{"compound": "TiN(100) slab, bare before N was replaced by 2 O at 5.6 per nm²", "system": "recoil ejection of TiO from the surface, kick along the outward normal to the group TiO as a whole with ligands that it shared with its neighbours, which has 1 Ti-N, 3 Ti-O and 1 O-Ti bonds to the surface and whose Ti is outermost, 0.71 nm² cell at 0 K", "method": "r2SCAN molecular dynamics", "remark": "not checked against measurements; the threshold for a recoil of one of its atoms alone could be quite different", "E_th for recoil ejection [eV]": 13.1, "recoil threshold energy normalised by the frozen-atom removal energy": 1.02}
{"compound": "outward diffusion of C at the Al/Ru-terminated RuAl(110) surface", "system": "1.3 C atoms/nm², from its most stable site 2.15 to 4.3 Å deep to that up to 2.15 Å deep", "method": "BEEF-vdW on rescaled rev-vdW-DF2 geometries", "remark": "not checked against measurements", "overall energy barrier without zero-point correction [eV]": 1.28}
{"compound": "atomic Co adsorbed on Al/Co-terminated CoAl(110) precovered with 4.4 AlCl per nm²", "system": "0.91 nm² cell", "method": "RPBE//rev-vdW-DF2", "remark": "the same calculation in rev-vdW-DF2 missed its lab check on clean surfaces", "formation energy referenced to solid Co [eV]": 0.67}
{"compound": "a-SiO2 slab carrying 1.4 free OH per nm² of surface", "system": "etch step (*O)SiF3 + HF(g) + HF(g) → *OH + HF(g) + SiF4(g) (HF breaking the last Si-O back bond, with a second HF as the proton's relay; once the site has reacted with 2 HF), at the Si that starts bonded to F at 1.56, F at 1.57, F at 1.58 and O at 1.59 Å, whose 1.59 Å bond breaks, 1.45 nm² cell", "method": "HSE06-D3(BJ)//r2SCAN+rVV10", "remark": "one patch of a glass that a learned potential made; one site of one small amorphous model; the surface is metastable, as it has a lower form", "bottom of the slab's unoccupied states relative to vacuum at the end of the step, with any evolved gas removed [eV]": -1.74}